Computed values

With r²SCAN+rVV10 with the RPA's correction, we obtain for V(Ag)⁰ in chalcopyrite AIS a formation energy of a neutral Ag vacancy including the random phase approximation correction of 1.24 eV.

With r²SCAN+rVV10, we obtain for cubic NTi₃Zn₂ (P4₁32, No. 213) an atomic volume of 13.1 Å³/atom.